α-cristobalite SiO2(101) slab bearing 4.9 single silanols (≡Si-OH) per square nanometer of surface, band of the torsion of OH bonded to Ru (mixed with the torsion of OH bonded to Si; one mode per cell) at the reacting site after the step O-Ru(C5H5)* + H2O → O-Ru(OH)* + CpH (earlier: RuCp2 binds at O-H and loses Cp as CpH), 1.6 nm² cell by r2SCAN+rVV10 (remark: not checked against measurements; the product may have lower forms; less sure, as it couples to atoms that were held) → IR intensity per cell from the dynamic dipole normal to the surface 3.5 km/mol
otherwise H-covered Si(110), band of the twist of GeH2 bonded to Ge and Si (one mode per cell) at the reacting site after the step Ge2H6(g) → Ge2H5* + H* (at two bonded surface atoms (bare Si and bare Si)), 1.3 nm² cell by rev-vdW-DF2 (remark: not checked against measurements; the product may have lower forms) → IR intensity per cell from the dynamic dipole normal to the surface 6.8 km/mol
amorphous InGaZnO4 with a surface OH density of 6.9 nm⁻², band of the C-C stretch of CH3 bonded to C (mixed with the rock of CH3 bonded to C; antisymmetric N-C stretch of CH2 bonded to C and N; the higher in wavenumber of 2 such; one mode per cell) at the reacting site before the step O-SiH2(NEt2)* + H2O → O-SiH2(OH)* + HNEt2 (earlier: SiH2(NEt2)2 binds at O-H and loses NEt2 as HNEt2), 1.2 nm² cell by rev-vdW-DF2 (remark: not checked against measurements; one small patch, and a learned potential made the glass) → IR intensity per cell from the dynamic dipole normal to the surface 1.9 km/mol